DFT results

Formula & Space group & System & Method & Theoretical Eg [eV] \\
\hline
WCr2PtC & P4/mmm & +1% equibiaxial strain in (001), other strain components zero & HSE06 & 0.00 \\